Computed values

tetragonal HgGa2Po4 (I-42m), (1 0 1) surface plane, thickness t = 5.5 Å | PBEsol | theoretical energy gap: 0.98 eV
Pt5Zn4Ga (P4/mmm) | r2SCAN+SOC | theoretical energy gap: 0.00 eV
monoclinic BiSb3S3Te3 (Pm), free-standing 2D crystal, 2-layer | HSE06+D3 | theoretical energy gap: 0.82 eV
rhombohedral SbP (antimony monophosphide) (R3m), free-standing 2D crystal, 1-layer slab | HISS | theoretical energy gap: 2.67 eV
tetragonal HfZr2Ga2 (P4/mbm) | optB88-vdW | theoretical energy gap: 0.00 eV
tetragonal Cs4TlCl5 (I4) | LDA | theoretical energy gap: 4.05 eV
tetragonal NbV2Mo (P4/mmm) | HSE06 | theoretical energy gap: 0.00 eV
CsKSr2STe2 (Cm) | PBEsol | theoretical energy gap: 1.89 eV
monoclinic PbZnCd2SSe3 (Pm) | DD-r2SCANH | theoretical energy gap: 2.18 eV
monoclinic MnV2S6 (C2/m), free-standing 2D crystal, 1-layer slab | HSE06+D3(BJ) (remark: doubtful) | theoretical energy gap: 0.00 eV
rhombohedral Cd4HgS3Se2 (R3m), (0 1 0) surface plane, thickness t = 4.2 Å | HSE06 | theoretical energy gap: 2.72 eV
rhombohedral Ti2ZrMoC4 (R3m) | BEEF-vdW | theoretical energy gap: 0.00 eV
orthorhombic Y2SbO2 (Fmmm) | PBEsol (remark: doubtful: it relaxed to a cell whose proportions differ from the given one's by over 8%) | theoretical energy gap: 0.00 eV
tetragonal InAsO4 (indium orthoarsenate) (I4_1/amd), (1 0 0) surface plane, thickness t = 10.3 Å | WC | theoretical energy gap: 1.76 eV
orthorhombic AgSbS2 (silver antimony disulfide) (Pnma), (0 1 0) surface plane, thickness t = 9.6 Å | HSEsol+SOC | theoretical energy gap: 2.12 eV [measured: bulk AgSbS2 (phase not stated): band gap 1.73 eV]
monoclinic Sc2Ni3SnGe (Pm) | r²SCAN | theoretical energy gap: 0.00 eV
monoclinic LaPt4CuAl2 (C2/m) | r²SCAN | theoretical energy gap: 0.00 eV
monoclinic KNaZnO2 (C2/c), (0 0 1) surface plane, thickness t = 4.4 Å | HSE12 | theoretical energy gap: 3.43 eV
monoclinic Zr2Sn2S7Se (Pm), free-standing 2D crystal, 2-layer | HSE12 | theoretical energy gap: 1.31 eV
tetragonal Ta5VNi2 (P-4m2) | r²SCAN | theoretical energy gap: 0.00 eV
rhombohedral NiI3 (R-3) | HSE06+D3(BJ) | theoretical energy gap: 0.00 eV
CsCl-type TiRu, (1 1 0) surface plane, thickness t = 8.6 Å | BLYP | theoretical energy gap: 0.00 eV [measured: bulk TiRu (B2, Pm-3m): band gap 0 eV (a metal, no gap)]
orthorhombic TiTa2Mo (Immm) | HSE06 | theoretical energy gap: 0.00 eV
hexagonal La3CoAl3Sn2 (P-62m), (10-10) surface plane, thickness t = 19.2 Å | HSE12s | theoretical energy gap: 0.00 eV
orthorhombic MgCN2 (magnesium carbodiimide) (F222) | TASK | theoretical energy gap: 6.19 eV
tetragonal Ni3B (trinickel boride) (I-4), (1 0 0) surface plane, thickness t = 8.3 Å | HSE06 | theoretical energy gap: 0.00 eV [measured: bulk Ni3B (Pnma): band gap 0 eV (a metal, no gap)]
tetragonal Ti3NbRu4 (P4/mmm) | HSE06 | theoretical energy gap: 0.00 eV
tetragonal Sc2Ti2Sn2O (I4/mmm) | r²SCAN | theoretical energy gap: 0.00 eV
tetragonal YCo2Si2 (I4/mmm), (1 0 0) surface plane, thickness t = 9.6 Å | HSE06 | theoretical energy gap: 0.00 eV
monoclinic CaY3Zr2N6 (C2/m), (1 0 0) surface plane, thickness t = 14.2 Å | HSE06 | theoretical energy gap: 0.00 eV
BaSnF6 (R-3m) | HSE06 | theoretical energy gap: 7.51 eV
RuNi4 (I4/m) | r2SCAN+rVV10 | theoretical energy gap: 0.00 eV